Calculated properties

According to GW (G₀W₀@LDA), ordered MgS0.5Se0.5 in P3m1, trigonal (pressure: 6 GPa) has a calculated direct gap Eg,dir of 4.397 eV.
At the GGA-PBE level, Al2Cu4Pt in R3m, rhombohedral (+1.6% strain applied along the [0001] axis) shows a mean atomic volume of 13.7 Å3/atom.
Experiment gives unstrained Si (diamond structure, Fd-3m) a band gap of 1.12 eV. According to PBE0, 4H-Si (+1% equibiaxial strain in (11-20)) has a calculated energy band gap of 1.73 eV.
According to EAM (force field), PbPtMg2 in P63/mmc, hexagonal has a mean atomic volume of 23.1 Å3/atom.